At the rev-vdW-DF2//r2SCAN+rVV10 level, the reaction O-Sn(NMe2)3* + NH2 → O-Sn(NMe2)2(NMeCH2)* + NH3 (hydrogen abstraction by a radical; following O-H* + Sn(NMe2)4 → O-Sn(NMe2)3* + HNMe2; the grafted Sn is bonded to one O of the surface) on α-cristobalite SiO2(101) with single silanols (one OH per surface Si) at 4.9 per nm² (1.63 nm² slab cell) (remark: not checked against measurements; a lower path may exist; depends on whether the radical takes a hydrogen bond) shows an Ea from the adsorbed state of -0.04 eV, a transition-state energy relative to the separated reactants of -0.32 eV, a reverse barrier height with respect to the products in their adsorbed state of 1.10 eV and a max(Ej − Ei) over all states i and later states j of the reaction path, including the desorbed state of 0.50 eV.
According to optB88-vdW//r2SCAN+rVV10, the reaction Si-H* + SiH4 → Si-SiH3* + H2 on H-terminated Si(100)-(2×1), one H per surface dimer atom (lateral cell area: 1.18 nm²) (remark: r2SCAN+rVV10 missed its lab check on barriers) has an activation barrier relative to the adsorbed state of 2.57 eV and a transition-state energy relative to the separated reactants of 2.30 eV.
At the rev-vdW-DF2//r2SCAN+rVV10 level, the reaction AsH3(g) + Cl* → AsH2* + HCl(g) (exchange with a surface group; the two bonds swap partners) at a surface Ge atom next to Ge on Cl/Si(001)-(2×1) (2.36 nm² slab cell) (remark: not checked against measurements) shows an Ea from the adsorbed state of 0.79 eV, a transition-state energy relative to the separated reactants of 0.67 eV and a reverse barrier height with respect to the products in their adsorbed state of 0.51 eV.
At the optB88-vdW//r2SCAN+rVV10 level, the reaction BuPO3H2 → O2P(OH)Bu* + H* (by O-H scission; BuPO3H2 = butylphosphonic acid) on a-Ta2O5 with an OH site density of 4.7 sites/nm² (lateral cell area: 1.27 nm²) (remark: r2SCAN+rVV10 missed its lab check on barriers; one patch of a glass that a learned potential made; the slab has a lower form) shows an activation barrier relative to the adsorbed state of 0.27 eV and a transition-state energy relative to the separated reactants of -1.98 eV.
According to optB88-vdW//r2SCAN+rVV10, the reaction Ta(NMe2)5 → Ta(NMe2)4* + NMe2* (Ta(NMe2)5 = pentakis(dimethylamido)tantalum) on Co(0001) (clean surface) (lateral cell area: 0.84 nm²) (remark: r2SCAN+rVV10 missed its lab check on barriers; crowded by its periodic images) has an activation barrier relative to the adsorbed state of 0.93 eV and a transition-state energy relative to the separated reactants of -0.55 eV.
According to optB88-vdW//r2SCAN+rVV10, the reaction SiMe3(NEt2) → C7H18NSi* + H* (by C-H scission, with the H going to the surface's N; SiMe3(NEt2) = (diethylamino)trimethylsilane) on pristine TiN(100) (lateral cell area: 1.16 nm²) (remark: r2SCAN+rVV10 missed its lab check on barriers) has an activation barrier relative to the adsorbed state of 1.25 eV and a transition-state energy relative to the separated reactants of 0.25 eV.
According to RPBE//r2SCAN+rVV10, the etch step HCl(g) → Cl (on 1 Ti) + H (on 1 O) (HCl splitting its H-Cl bond, starting over Ti and O) on fluorinated anatase TiO2(001), with 4.7 terminal F per nm² (lateral cell area of 1.28 nm²) (remark: not checked against measurements) has an Ea from the adsorbed state of 0.23 eV, a transition-state energy relative to the separated reactants of 0.63 eV, a reverse barrier of 0.39 eV and an effective activation energy Ea,eff (largest uphill climb from any state to a later one) of 0.63 eV.
At the optB88-vdW//r2SCAN+rVV10 level, the reaction O-H* + Hf(NEtMe)4 → O-Hf(NEtMe)3* + HNEtMe (Hf(NEtMe)4 = tetrakis(ethylmethylamido)hafnium) at a full inhibitor layer of acetic acid (bound by AcOH + OH* → C2H3O2* + H2O; 6.7 per nm²), less one molecule per cell, on amorphous HfO2 with 6.7 OH per nm² (1.19 nm² cell) (remark: not checked against measurements; a surface atom is drawn up, over an unknown barrier; crowded by its periodic images; from a constrained structure, not a true saddle; one patch of a glass that a learned potential made; the true top may be higher) shows an activation barrier relative to the adsorbed state of 0.89 eV.
According to ωB97M-V//r2SCAN+rVV10, the reaction O-H* + Ti(NMe2)4 → O-Ti(NMe2)3* + HNMe2 (Ti(NMe2)4 = tetrakis(dimethylamido)titanium) on amorphous Al2O3 with 7.2 OH per nm² (1.11 nm² cell) (remark: r2SCAN+rVV10 missed its lab check on barriers; one patch of a glass that a learned potential made; other bonds change too; the slab has a lower form) has an activation barrier relative to the adsorbed state of 0.49 eV and a transition-state energy relative to the separated reactants of -1.22 eV.
At the r2SCAN+rVV10 level, the reaction C6H6N* + H2O → aniline + OH* at a full inhibitor layer of aniline (bound by aniline → C6H6N* + ½ H2; 2.6 per nm²) on bare Mo(110) (1.54 nm² cell) (remark: this method missed its lab check on layers' densities and losses) shows an activation barrier relative to the adsorbed state of 1.20 eV, a transition-state energy relative to the separated reactants of 0.91 eV, a final-state energy with products adsorbed, relative to reactants at infinite separation of 0.42 eV, a reaction energy from the separated reactants to the separated products of 2.07 eV, an overall reaction energy, separated reactants to separated products (annealed surface) of 1.45 eV and a desorption energy of the gaseous by-product of 1.65 eV.
According to RPBE//r2SCAN+rVV10, the etch step (*N)2(*NH)Si(OH) + HF(g) + H2O(g) → (*N)2SiF(OH)···*NH2 + H2O(g) (HF adding across the Si-N back bond (to *NH), with H2O as the proton's relay) on β-Si3N4(0001) with 6.0 × 10¹⁴ NH2/cm² and 6.0 × 10¹⁴ NH/cm² (periodic slab with a lateral area of 1.50 nm²) (remark: r2SCAN+rVV10 missed its lab check on barriers) has an Ea (from the adsorbed state) of 1.44 eV, a transition-state energy relative to the separated reactants of 0.77 eV and a reverse activation energy from an intermediate of 0.73 eV.
At the r2SCAN+rVV10 level, the reaction O-H* + Si(nPr)(OMe)3 → O-Si(nPr)(OMe)2* + MeOH (Si(nPr)(OMe)3 = trimethoxy(propyl)silane) on hydroxylated m-ZrO2(-111), bridging OH coverage 4.5 nm⁻² (lateral cell area: 1.33 nm²) (remark: this method missed its lab check on barriers; includes a rearrangement of the surface) shows an activation barrier relative to the adsorbed state of 0.53 eV.
At the rev-vdW-DF2//r2SCAN+rVV10 level, the reaction Ti(NMe2)3* → Ti(NMe2)2* + NMe2* (further dissociation; following Ti(NMe2)4 → Ti(NMe2)3* + NMe2*; the grafted Ti is bonded to three Ir of the surface) on clean iridium (111) surface (1.02 nm² slab cell) (remark: not checked against measurements) shows an activation barrier of 0.96 eV and a reverse barrier of 0.20 eV.
According to rev-vdW-DF2//r2SCAN+rVV10, the reaction MoO2Cl2 → MoO2Cl* + Cl* (dissociative adsorption) on pristine GaN(10-10) surface (0.99 nm² slab cell) (remark: r2SCAN+rVV10 missed its lab check on barriers; a higher saddle may lie on the way; the saddle covers only a later part of the step; the saddle may be that of another motion) has an activation barrier relative to the start of the reaction pathway of 0.48 eV, a transition-state energy relative to the separated reactants of -2.64 eV and a reverse barrier of 0.43 eV.
At the r2SCAN+rVV10 level, the etch step *RuO2 + *F → RuO2F(g) (the Ru is an adatom, and takes F from the terrace) on Ru(0001) with 1.0 F per nm² on its terrace (1.01 nm² cell) (remark: not checked against measurements; a higher saddle may lie on the way; a structure isn't fully relaxed) shows an activation barrier of 0.48 eV and an energy barrier of the back reaction from the adsorbed products of 0.67 eV.
At the ωB97M-V//r2SCAN+rVV10 level, the ligand transfer F* + AlCl(CH3)2 → CH3* + AlFCl(CH3), which hands CH3 to a top Ga atom (originally bonded to 3 F and 2 O) on fluorinated beta-Ga2O3(010), 11.6 F/nm² (lateral cell area of 1.37 nm²) (remark: r2SCAN+rVV10 missed its lab check on barriers; a higher saddle may lie on the way; the saddle covers only a later part of the step; the saddle may be that of another motion; the surface is metastable, as it has a lower form) shows an Ea from the initial state of the path of 0.11 eV, a transition-state energy relative to the separated reactants of -2.49 eV and a largest cumulative energy rise from any state to a later one on the reaction and desorption pathway of 1.81 eV.